DFT results

| compound | space group | case | functional | zero-phonon energy for electron capture at a centre of charge +1 [eV] | reorganisation energy λ for electron capture by a centre of charge +1 [eV] | emission maximum assuming radiative electron capture by a center of charge +1 [eV] | emission bandwidth at 300 K for electron capture by a center of charge +1 [eV] |
|---|---|---|---|---|---|---|---|
| ordered In0.25Al0.75As | #215 | Re-on-In substitution, atomically ordered alloy | DD-RSH-CAM | 1.54 | 0.09 | 1.45 | 0.16 |